Computed values

Compound	Space group	Case	Theory	Remark	Result
ligand-transfer intermediate in the gas-phase reaction B(CH₂CH₃)(CH₃)₂ + Zn(C₂H₅)₂ → B(CH₂CH₃)₂(CH₃) + Zn(C₂H₅)(CH₃)	-	singlet, with both the old and the new bonds	PW6B95-D3(BJ)//ωB97X-D3(BJ)	not checked against measurements	enthalpy at 298 K relative to the separated reactants -3.7 kJ/mol
restructured amorphous Si₃N₄ with fluorine and NH	-	one impact of a neutral 50 eV Ar atom, incident at 55° from the normal, on a line that passes 0.90 Å from H 0.7 Å above the top and 0.89 Å from N at the top, slab at 0 K	r2SCAN molecular dynamics	not checked against measurements; one trajectory, not a mean; a learned potential made the glass	scattering angle of the reflected Ar (from its incident direction) 102 degrees
cubic gallium arsenide	-	Pt in an interstitial position, charge +1, spin 1/2, about C1 symmetry, nucleus: Pt with 3 As at 2.36 to 2.62 Å and 3 Ga at 2.43 to 2.73 Å, part of the defect, 2.36 Å from the atom with the most spin	DFT-HSE06	-	net spin on the atom (in its Voronoi cell) 0.169 electrons; net s spin on the atom (in its PAW sphere) -0.001 electrons; net d spin on the atom (in its PAW sphere) 0.176 electrons
product complex for the gas-phase protonolysis reaction GaF₃ + HBr → GaBrF₂ + HF	-	singlet	ωB97X-D3(BJ)	-	Ga-F distance (bond that the reaction breaks) 2.16 Å; Ga-F Mayer bond order (bond that the reaction breaks) 0.29; H-Br distance (bond that the reaction breaks) 3.90 Å; H-Br Mayer bond order (bond that the reaction breaks) 0.00; Ga-Br distance (bond that the reaction forms) 2.24 Å; Ga-Br Mayer bond order (bond that the reaction forms) 1.18
ligand dissociation step Ru(acac)(CO)₂(ad) → acac(ad) + Ru(CO)₂(ad) on the (10-15) facet of Ru	-	acac: acetylacetonate	rev-vdW-DF2	this method missed its lab check; the barrier may be too low, as DFT didn't follow the whole path	activation barrier from the adsorbed reactant 0.34 eV
2H-molybdenum ditelluride	P6₃/mmc	Rh-for-Mo substitution	DFT-HSE06	a further charge may be stable	lowest stable charge -1 e
a Si dangling bond (backed by two Si and one O) near the interface of HfO2/SiO2 on Si(001) (model 2)	-	0.5 Å into the Si from interface 1, the upper (001) face of Si against SiO2, total charge 0, reaction: Si• + NH3 → Si-NH2 + H	LC-ωPBE	one path at one site in one model; the bonds that change differ from those named; the released atom ends up bonded, not free; not checked against measurements	reverse barrier 1.75 eV
F at the coincidence interface of Ru(0001) with β-Si3N4(0001)	-	one solute atom per 1.58 nm², matched at 25:3 surface cells, rotated by 30°, Si3N4 strained by 2.6% and 2.6%	DFT-r2SCAN	not checked against measurements; an idealized interface, with no sites tried inside the Si3N4; the fracture surfaces are metastable	free-surface segregation energy from a substitutional site in bulk Ru (negative if bound) (solute on the Ru fracture surface) -5.03 eV